DFT results

HSE06 on r2SCAN geometries run on amorphous InGaZnO₄ generated with a cooling rate of 3 K/ps, O atom (bonded to 2 In and 1 Ga; 3.42 Å from the defect) at an O vacancy (charge 0; the missing O was bonded to 1 In and 2 Ga; nearest metals Ga at 1.5 Å, Ga at 1.7 Å, In at 2.4 Å, In at 3.2 Å and Ga at 3.6 Å) (remark: such values missed their lab check; a learned potential made the glass) finished: ¹⁷O quadrupole coupling constant (C_Q) = -3.97 MHz
LAK on r2SCAN geometries run on amorphous In-Ga-Zn-O (In:Ga:Zn = 2:1:1), O atom (bonded to 2 In and 1 Zn; 3.31 Å from the defect) at interstitial H (charge +1; as a hydroxyl; nearest metals In at 2.6 Å, In at 2.7 Å, In at 2.7 Å, Zn at 2.8 Å and Ga at 3.2 Å) (remark: such values missed their lab check; a learned potential made the glass) finished: ¹⁷O quadrupole coupling constant (C_Q) = 4.04 MHz
r2SCAN meta-GGA run on amorphous In-Ga-Zn-O (In:Ga:Zn = 3:1:2), O atom (bonded to 1 In, 1 Ga and 1 Zn; 3.05 Å from the defect) at an O vacancy (charge 0; the missing O was bonded to 1 In and 3 Zn; nearest metals In at 1.7 Å, Zn at 2.0 Å, Zn at 2.3 Å, Zn at 2.5 Å and Zn at 3.4 Å) (remark: such values missed their lab check; a learned potential made the glass; it may ionize in a larger cell) finished: ¹⁷O quadrupole coupling constant (C_Q) = 5.18 MHz, asymmetry parameter η of the electric field gradient tensor = 0.38
LAK on r2SCAN geometries run on amorphous In-Ga-Zn-O (In:Ga:Zn = 2:2:1), O atom (bonded to 1 In, 1 Ga and 1 Zn at 1.83 to 2.21 Å), undefected host, quenched structure no. 3 (remark: such values missed their lab check; a learned potential made the glass) finished: ¹⁷O quadrupole coupling constant (C_Q) = 5.43 MHz
r2SCAN meta-GGA run on amorphous In-Ga-Zn oxide (In:Ga:Zn = 4:1:1), O atom (bonded to 3 In and 1 Ga; 3.51 Å from the defect) at an O vacancy (charge +2; the missing O was bonded to 3 In and 1 Zn; nearest metals In at 2.3 Å, In at 2.4 Å, In at 2.4 Å, Zn at 2.7 Å and Ga at 3.6 Å) (remark: such values missed their lab check; a learned potential made the glass; includes a lasting rearrangement of the glass; the sign means little, as η is near 1) finished: ¹⁷O quadrupole coupling constant (C_Q) = -2.13 MHz, asymmetry parameter η of the electric field gradient tensor = 0.92
HSE06 on r2SCAN geometries run on amorphous In-Ga-Zn oxide (In:Ga:Zn = 1:3:6), O atom (bonded to 1 Ga and 3 Zn; 3.55 Å from the defect) at an O vacancy (charge +2; the missing O was bonded to 1 In and 3 Zn; nearest metals Zn at 2.2 Å, In at 2.4 Å, Zn at 2.8 Å, Ga at 3.0 Å and Zn at 3.0 Å) (remark: such values missed their lab check; a learned potential made the glass) finished: ¹⁷O quadrupole coupling constant (C_Q) = 2.24 MHz
r2SCAN meta-GGA run on amorphous In-Ga-Zn-O (In:Ga:Zn = 2:1:2), O atom (bonded to 3 In and 1 Zn; 2.46 Å from the defect) at an O vacancy (charge +2; the missing O was bonded to 2 In, 1 Ga and 1 Zn; nearest metals Ga at 2.1 Å, Zn at 2.4 Å, In at 2.4 Å, In at 2.6 Å and Ga at 3.2 Å) (remark: such values missed their lab check; a learned potential made the glass) finished: ¹⁷O quadrupole coupling constant (C_Q) = 3.33 MHz, asymmetry parameter η of the electric field gradient tensor = 0.63
r2SCAN meta-GGA run on amorphous In-Ga-Zn-O (In:Ga:Zn = 1:3:2), O atom (bonded to 2 In and 1 Ga; 3.71 Å from the defect) at an O vacancy holding one H (charge +1; as H on metal; the missing O was bonded to 2 Ga and 1 Zn; nearest metals Ga at 1.9 Å, Zn at 1.9 Å, Ga at 2.4 Å, Ga at 3.7 Å and Zn at 3.9 Å) (remark: such values missed their lab check; a learned potential made the glass) finished: ¹⁷O quadrupole coupling constant (C_Q) = -3.91 MHz, asymmetry parameter η of the electric field gradient tensor = 0.40
HSE06 on r2SCAN geometries run on amorphous In-Ga-Zn-O (In:Ga:Zn = 1:2:1), O atom (bonded to 1 In and 2 Ga; 2.65 Å from the defect) at interstitial H (charge +1; as a hydroxyl; nearest metals Ga at 2.5 Å, In at 2.7 Å, Zn at 2.7 Å, In at 2.9 Å and Ga at 2.9 Å) (remark: such values missed their lab check; a learned potential made the glass) finished: ¹⁷O quadrupole coupling constant (C_Q) = 5.00 MHz
HSE06 on r2SCAN geometries run on amorphous In-Ga-Zn-O (In:Ga:Zn = 1:1:4), O atom (bonded to 1 Ga and 2 Zn; 3.65 Å from the defect) at an O vacancy (charge +2; the missing O was bonded to 1 In and 3 Zn; nearest metals In at 1.6 Å, Zn at 2.5 Å, Zn at 2.5 Å, Zn at 2.7 Å and Ga at 3.0 Å) (remark: such values missed their lab check; a learned potential made the glass) finished: ¹⁷O quadrupole coupling constant (C_Q) = -4.73 MHz
r2SCAN meta-GGA run on Ga₂O₃ (amorphous), O atom (bonded to 3 Ga; 1.80 Å from the defect) at interstitial H (charge -1; as a hydroxyl; nearest metals Ga at 2.4 Å, Ga at 2.6 Å, Ga at 2.7 Å, Ga at 2.8 Å and Ga at 2.9 Å) (remark: such values missed their lab check; a learned potential made the glass; metals trap two of the electrons, and in HSE06 such forms are almost never as stable as charge +1; includes a lasting rearrangement of the glass; the sign means little, as η is near 1) finished: ¹⁷O quadrupole coupling constant (C_Q) = -4.68 MHz, asymmetry parameter η of the electric field gradient tensor = 0.99
r2SCAN with semicore states run on amorphous In-Ga-O with In:Ga = 1:1, O atom (bonded to 2 In and 1 Ga at 1.83 to 2.12 Å) (the lower in coupling of 2 such), undefected host, quenched structure no. 4 (remark: such values missed their lab check; a learned potential made the glass) finished: ¹⁷O quadrupole coupling constant (C_Q) = 3.27 MHz
r2SCAN meta-GGA run on amorphous In-Zn-O with In:Zn = 2:1, O atom (bonded to 1 In and 3 Zn; 2.05 Å from the defect) at interstitial H (charge +1; as a hydroxyl; nearest metals Zn at 2.4 Å, Zn at 2.5 Å, In at 2.6 Å, In at 2.7 Å and In at 2.9 Å) (remark: such values missed their lab check; a learned potential made the glass) finished: ¹⁷O quadrupole coupling constant (C_Q) = -2.62 MHz, asymmetry parameter η of the electric field gradient tensor = 0.08
HSE06 on r2SCAN geometries run on amorphous In-Ga-Zn-O (In:Ga:Zn = 5:1:3), O atom (bonded to 1 In and 2 Zn; to 1 In and 3 Zn without the defect; 2.75 Å from the defect) at interstitial H (charge -1; as H on metal; nearest metals Zn at 1.7 Å, In at 1.8 Å, Zn at 2.6 Å, Zn at 3.1 Å and Ga at 3.2 Å) (remark: such values missed their lab check; a learned potential made the glass; usually not the lowest form at this charge) finished: ¹⁷O quadrupole coupling constant (C_Q) = 1.42 MHz
r2SCAN meta-GGA run on amorphous In-Ga-O with In:Ga = 1:5, O atom (bonded to 1 In and 2 Ga; 2.36 Å from the defect) at interstitial H (charge +1; as a hydroxyl; nearest metals In at 2.4 Å, Ga at 2.5 Å, In at 2.6 Å, Ga at 3.0 Å and Ga at 3.4 Å) (remark: such values missed their lab check; a learned potential made the glass) finished: ¹⁷O quadrupole coupling constant (C_Q) = 5.43 MHz, asymmetry parameter η of the electric field gradient tensor = 0.11
HSE06 on r2SCAN geometries run on amorphous In-Ga-Zn-O (In:Ga:Zn = 2:3:1), O atom (bonded to 2 In and 2 Zn; 3.82 Å from the defect) at an O vacancy holding one H (charge +1; as H on metal; the missing O was bonded to 2 In, 1 Ga and 1 Zn; nearest metals Ga at 1.8 Å, In at 2.1 Å, Zn at 2.5 Å, In at 2.5 Å and In at 3.6 Å) (remark: such values missed their lab check; a learned potential made the glass) finished: ¹⁷O quadrupole coupling constant (C_Q) = -1.59 MHz
r2SCAN meta-GGA run on amorphous In-Ga-Zn-O (In:Ga:Zn = 3:1:1), O atom (bonded to 2 In and 2 Zn; 3.58 Å from the defect) at an O vacancy (charge 0; the missing O was bonded to 1 In and 3 Zn; nearest metals In at 1.2 Å, Zn at 2.0 Å, Zn at 2.4 Å, Zn at 2.8 Å and Zn at 3.3 Å) (remark: such values missed their lab check; a learned potential made the glass) finished: ¹⁷O quadrupole coupling constant (C_Q) = -1.88 MHz, asymmetry parameter η of the electric field gradient tensor = 0.41
LAK on r2SCAN geometries run on amorphous In-Zn-O with In:Zn = 1:1, O atom (bonded to 2 In and 2 Zn; 3.47 Å from the defect) at interstitial H (charge +1; as a hydroxyl; nearest metals Zn at 2.4 Å, In at 2.5 Å, Zn at 2.6 Å, In at 2.7 Å and Zn at 2.7 Å) (remark: such values missed their lab check; a learned potential made the glass; includes a lasting rearrangement of the glass) finished: ¹⁷O quadrupole coupling constant (C_Q) = -2.57 MHz
HSE06 on r2SCAN geometries run on amorphous In-Zn-O with In:Zn = 5:1, O atom (bonded to 2 In and 1 Zn; 2.62 Å from the defect) at interstitial H (charge -1; as a hydroxyl; nearest metals Zn at 2.5 Å, In at 2.6 Å, In at 2.8 Å, In at 2.9 Å and In at 2.9 Å) (remark: such values missed their lab check; a learned potential made the glass; it may ionize in a larger cell; metals trap two of the electrons, and in HSE06 such forms are almost never as stable as charge +1; includes a lasting rearrangement of the glass; the sign means little, as η is near 1) finished: ¹⁷O quadrupole coupling constant (C_Q) = 2.63 MHz